Simulation summary

DFT-r2SCAN predicts that the point defect N$_\text{O}$ in A-lanthanum(III) oxide (remark: the host may rearrange around N_O(+7); N_O(+7) may not be converged; the host may rearrange around N_O(+5); N_O(+5) may not be converged) has a (+5/+7) defect level above the top of the valence band of -0.38 eV.
DFT-HSE06 gives Si on Zr's site next to Si on Zr's site in monoclinic ZrO2 (space group P21/c) (remark: some electrons of Si_Zr–Si_Zr(-2) may be the host's own) a (-2/0) defect level above the top of the valence band of 4.65 eV and a (-2/0) defect level below the bottom of the conduction band of 0.56 eV.
DFT-HSE06 predicts that the point defect N$_\text{O}$ in W$_{2}$Ba$_{3}$O$_{9}$ (space group R$\bar{3}$c, #167) (crystallographic site 36f, atomic coordinates (-0.0, 0.16, 0.09)) (remark: further charges may be stable) has a (+1/+3) defect level above the top of the valence band of 1.60 eV, a (+1/+3) defect level below the bottom of the conduction band of 3.41 eV, a (-1/+1) defect level above the top of the valence band of 1.90 eV and a (-1/+1) defect level below the bottom of the conduction band of 3.11 eV.
DFT-HSE06 predicts that the point defect Al$_\text{Zn}$ in ordered Mg$_{0.5}$Zn$_{0.5}$Se (space group Pmn2$_{1}$, #31) has a (0/+1) defect level above the top of the valence band of 2.97 eV and a (0/+1) defect level below the bottom of the conduction band of 0.04 eV.
DFT-HSE06 predicts that Se on Sb's site in Ga4SnSb2Se (space group I-42m) has a (0/+1) defect level above the top of the valence band of 0.67 eV and a (0/+1) defect level below the bottom of the conduction band of 0.00 eV.
DFT-HSE06 predicts that the point defect Cu$_\text{Sn}$ in SnBeCu$_{2}$Se$_{4}$ (space group I$\bar{4}$, #82) (remark: further charges may be stable) has a (-1/0) defect level above the top of the valence band of 0.32 eV, a (-1/0) defect level below the bottom of the conduction band of 0.88 eV, a (-2/-1) defect level above the top of the valence band of 0.81 eV and a (-2/-1) defect level below the bottom of the conduction band of 0.39 eV.
r²SCAN with HSE06 band edges gives the point defect Se$_\text{Al}$ in ordered AgAlSe$_{0.5}$S$_{1.5}$ (space group C2, #5) a (-3/-2) defect level above the top of the valence band of 2.68 eV and a (-3/-2) defect level below the bottom of the conduction band of 0.23 eV.
DFT-HSE06 predicts that the point defect Cl$_\text{O}$ in Sc$_{2}$Se$_{3}$O$_{10}$ (space group P2$_{1}$/c, #14) (reduced coordinates (0.23, 0.53, 0.48), position 4e) has a (0/+1) defect level above the top of the valence band of 2.67 eV, a (0/+1) defect level below the bottom of the conduction band of 2.99 eV, a (-1/0) defect level above the top of the valence band of 3.51 eV and a (-1/0) defect level below the bottom of the conduction band of 2.15 eV.
DFT-HSE06 predicts that Ga on Ge's site in Ge3N4 (space group P31c) (site 6c at 0.09 0.83 0.3) (remark: further charges may be stable) has a (-1/0) defect level above the top of the valence band of 0.80 eV and a (-1/0) defect level below the bottom of the conduction band of 3.00 eV.
r²SCAN with HSE06 band edges gives Tm on Sr's site in SrCrO4 (space group I41/a) (remark: further charges may be stable; 4f levels left out) a (0/+1) defect level above the top of the valence band of 2.85 eV and a (0/+1) defect level below the bottom of the conduction band of 1.00 eV.
PBE0 predicts that the (Zr$_\text{Ga}$ + F$_\text{O}$) complex in monoclinic gallia (remark: F_O–Zr_Ga(0) has rearranged away from the named sites; at or just beyond a band edge in HSE06) has a (0/+2) defect level above the top of the valence band of 4.59 eV and a (0/+2) defect level below the bottom of the conduction band of 0.31 eV.
r²SCAN with HSE06 band edges predicts that the point defect Vac$_\text{Mg}$ in karrooite (magnesium dititanate) has a (+2/+3) defect level above the top of the valence band of 0.97 eV, a (+2/+3) defect level below the bottom of the conduction band of 3.52 eV, a (+1/+2) defect level above the top of the valence band of 1.19 eV and a (+1/+2) defect level below the bottom of the conduction band of 3.29 eV.
DFT-HSE06 predicts that the (Vac$_\text{O}$ + Ba$_\text{Hf}$) complex in monoclinic hafnium dioxide (space group P2$_{1}$/c, #14) has a (-1/0) defect level above the top of the valence band of 4.67 eV, a (-1/0) defect level below the bottom of the conduction band of 1.02 eV, a (-2/-1) defect level above the top of the valence band of 5.15 eV, a (-2/-1) defect level below the bottom of the conduction band of 0.53 eV, a (-3/-2) defect level above the top of the valence band of 5.58 eV and a (-3/-2) defect level below the bottom of the conduction band of 0.10 eV.
DFT-HSE06 gives Gd on Zn's site in Zn3Se2S (space group Cc) (site 4a at 0 0.08 0) (remark: 4f levels left out) a (0/+1) defect level above the top of the valence band of 2.65 eV and a (0/+1) defect level below the bottom of the conduction band of 0.03 eV.
DFT-HSE06 gives the point defect Al$_\text{Si}$ in ordered CaGe$_{0.5}$Si$_{0.5}$N$_{2}$ (space group I$\bar{4}$, #82) a (-1/0) defect level above the top of the valence band of 0.62 eV and a (-1/0) defect level below the bottom of the conduction band of 4.39 eV.
r²SCAN+rVV10 with HSE06 band edges predicts that the point defect Mg$_\text{Ga}$ in ordered Ga$_{0.5}$Al$_{0.5}$Sb (space group I$\bar{4}$2d, #122) has a (-1/0) defect level above the top of the valence band of 0.02 eV and a (-1/0) defect level below the bottom of the conduction band of 1.39 eV.